Simulation summary

Q: What does DFT (r2SCAN) give for VRe8 (I4/mmm, tetragonal)?
A: The volume is 15 Å^3/atom.

Q: What does DFT (r2SCAN) give for BaLa2O4 (Cmcm, orthorhombic) (+1.5% uniaxial deformation along [100])?
A: The cell parameter a is 3.683 Å, the cell length b is 11.98 Å, the lattice constant c is 11.74 Å, the ρ is 6.147 g/cm3, the ⟨d_NN⟩ is 2.445 Å and the shortest La–X distance (X in the first shell) is 2.358 Å.

Q: What does GW (G0W0 from r2SCAN) give for BaSrLaBiO6 (Cm, monoclinic)?
A: The calculated energy gap is 3.9 eV.

Task: estimate the vdW-DF-cx result for Cs4HgP2 (R-3m).
Answer: directionally averaged hole effective mass (harmonic mean) 0.947 mₑ, G_VRH 6.43 GPa, aggregate Young's modulus Y (VRH) 17.40 GPa, elastic stiffness coefficient c11 30.97 GPa and elastic stiffness coefficient c12 17.59 GPa

Q: What does hybrid DFT (HSE06) give for chromium diarsenide (Pnnm, orthorhombic) (two-up, two-down spin sequence)?
A: The net spin moment is 0.0 μB per atom.

Task: estimate the vdW-DF-cx result for tetragonal CHN (I4mm, tetragonal).
Answer: volume 14 Å^3/atom

Q: What does hybrid DFT (HSE06) give for Mg4Au3Ga (R-3m, rhombohedral)?
A: The density of electronic states g(E) within roughly 0.2 eV on either side of the Fermi level is 0.243 states/eV per atom.

Q: What does MS2 give for PbSnTe2 (Pmmm, orthorhombic) (remark: doubtful: it includes the strain energy of another functional's geometry)?
A: The E − E(Pmm2 ordering) is -0.793 meV atom⁻¹.

Task: estimate the DFT-PBEsol result for RbKCu4Cl4I2 (Pm, monoclinic).
Answer: calculated energy gap 2.0 eV

Q: What does rev-vdW-DF2 give for trigonal Se (P3121) (+4.5% uniaxial strain along [11-20], other dimensions held)?
A: The lowest zone-centre optic mode frequency (negative when imaginary) is 112.7 cm⁻¹.

Q: What does PET-OMat-S (machine-learned potential) give for MnWP2 (P63/mmc, hexagonal)?
A: The bulk modulus B is 166 GPa.

Task: estimate the DFT (r2SCAN) result for sodium aluminum tungstate (P-3m1, trigonal).
Answer: median ħω of optical transitions 8.674 eV